O vacancy near the interface of an amorphous Al<sub>2</sub>O<sub>3</sub> layer on a WSe<sub>2</sub> monolayer, site in the amorphous Al<sub>2</sub>O<sub>3</sub> film, 2.5 Å off interface 2, CN = 3 (Al) by HSE06+D3(BJ) (remark: one site in one model; shallow levels aren't counted; a lower structure may be missing) -> thermodynamically stable charge state for a Fermi energy at the VBM of single-layer WSe<sub>2</sub> 2 e, equilibrium charge state (E<sub>F</sub> at the 1L-WSe<sub>2</sub> CBM) 0.00 e